First-principles data

With r2SCAN, we obtain for C substituting for N in TiMoN2 [P-6m2] (1 in 18) (remark: doubtful: it includes the strain energy of another functional's geometry) a ΔE_sub of 1.4 eV.